Calculations on hexagonal TiPdGe (P-62m) ((0001) in-plane biaxial strain of +1.2%) with rSCAN yield a near-Fermi-level density of states (DOS, window half-width ≈ 0.2 eV) of 0.405 states/eV per atom.
With MN15, we obtain for Cs4H2ClBr (P2/m) (at 6 GPa) a calculated band gap of 4.71 eV.
Calculations on rhombohedral Li$_{2}$Si (R-3m) with DFT-r2SCAN yield an electrical resistivity at 300 K of 17.7 μΩ cm.
With r2SCAN+rVV10, we obtain for trigonal Bi$_{4}$As$_{2}$S$_{3}$ (P-3m1) an enthalpy of formation of -0.25 eV per atom.
With DFT-r2SCAN, we obtain for trigonal RbKNaRhH$_{6}$ (P3m1) an ω$_{max}$(Γ) of the simulation cell of 1834 cm^-1 and an energy relative to the composition-weighted average of K$_{2}$NaRhH$_{6}$ and Rb$_{2}$NaRhH$_{6}$ in their P-3m1 forms of 1.614 meV/atom.
Calculations on trigonal Pt$_{9}$CdIn$_{2}$ (P-3m1) with MACE-MPA-0 (machine-learned potential) yield a lowest zone-centre optic mode frequency (negative when imaginary) of 59.70 cm^-1.
With MS-B86bl, we obtain for hexagonal PdInBi (P6$_{3}$mc) a near-Fermi-level density of states (DOS, window half-width ≈ 0.2 eV) of 0.485 states/eV per atom.
Calculations on In3GaP3As (Amm2) (+1% biaxial strain in the (001) plane) with DFT-HSE06 yield a cell volume per atom of 25.2 Å³/atom.
Calculations on monoclinic Hf$_{3}$S$_{2}$Se$_{2}$Te$_{2}$ (C2/m) with PET-OMat-S (machine-learned potential) (remark: doubtful: it includes the strain energy of another functional's geometry) yield an enthalpy of formation of -1.24 eV per atom.
With DFT (LDA), we obtain for monoclinic LuNbSe$_{4}$ (C2/c) a calculated band gap of 0.00 eV.
With DFT-HSE06, we obtain for monoclinic ordered CuLuS$_{0.5}$Te$_{1.5}$ (C2) (in the Cu$_{2}$In$_{2}$STe$_{3}$ lattice) a calculated band gap of 1.87 eV.
With DFT (LDA), we obtain for trigonal ordered Sc$_{0.5}$Al$_{0.5}$N (P3m1) a cell volume per atom of 11.9 Å³/atom.